Simulation summary

[r²SCAN on r²SCAN+rVV10 geometries] p(2×1)-O/Mo(110) (0.5 ML, threefold hollow), surface Mo atom (bonded to O and 10 Mo, and to 2 O of the adsorbate; 1.1 Å below the adsorbate-free surface's top heavy atom; one of 3 alike) beside intact adsorbed RuO4, coverage 0.89 per nm² (remark: partly dissociated, with a bond stretched by over 18%; at best metastable, as a reacted form is lower; a bond of the surface opens): Q_Bader of Mo (ground state) = 0.86 e, Bader atomic charge q(Mo) in the core-hole final state, hole charge counted = 0.39 e, range of initial-state Mo 3d5/2 core-level shifts among like atoms (max − min) = 0.18 eV